Computed values

Te solute atom at the [001] symmetric tilt Σ5 (310) grain boundary in face-centred cubic Cu, Γ = 1/0.81 atoms/nm² | PBEsol (remark: the same calculation in r2SCAN missed its lab check) | min E_seg vs. substitutional solute in bulk Cu (E_seg < 0: segregation favored): -1.18 eV